DFT results

crystal	symmetry	system	method	remark	result
H2InBr5	P1, No. 1	in the H2GaBr5 lattice	rVV10	-	min. optical phonon freq. at Γ (imag. as negative) 41.54 cm-1
Na2Pb2Se3	C2/m	-	r²SCAN	-	min. optical phonon freq. at Γ (imag. as negative) 32.76 cm-1; ε∞ (isotropic average) 6.648; n∞ (orientational average) 2.578
ordered Mg1.5Zn0.5In	P4/mmm, No. 123	-	HSE	-	min. optical phonon freq. at Γ (imag. as negative) 39.76 cm-1
WC-type niobium nitride	P-6m2, No. 187	-	optB88-vdW	-	min. optical phonon freq. at Γ (imag. as negative) 491.5 cm-1
SiSe2	Ibam	-	rVV10	doubtful: it relaxed to a cell whose proportions differ from the given one's by over 8%	min. optical phonon freq. at Γ (imag. as negative) 53.87 cm-1
ordered Cd0.2Zn0.8S	R3m, No. 160	in the CdZn4Se5 lattice	HSE	-	min. optical phonon freq. at Γ (imag. as negative) 42.63 cm-1
In3Pd3Pt3Sc2Zr	Imm2, No. 44	ε_biax = -1% in the (100) plane	PET-MAD-S 1.6 (machine-learned potential)	-	min. optical phonon freq. at Γ (imag. as negative) -44.20 cm-1
Y2ScInN4	P4/mmm	-	vdW-DF3-opt1	-	min. optical phonon freq. at Γ (imag. as negative) -157.4 cm-1
Mo2CaO5	P21/m, No. 11	ε_biax = +1.5% in the (100) plane	GGA-PBEsol	doubtful: it relaxed to a cell whose proportions differ from the given one's by over 8%	min. optical phonon freq. at Γ (imag. as negative) 50.04 cm-1
Ru3Ti	P63/mmc, No. 194	-	HISS	-	min. optical phonon freq. at Γ (imag. as negative) 46.98 cm-1
Pb2ZrNbO6	R3m	-	GGA-PBEsol	-	min. optical phonon freq. at Γ (imag. as negative) -77.99 cm-1
TiAl2	P6222	-	GGA-PBEsol	-	min. optical phonon freq. at Γ (imag. as negative) -100.3 cm-1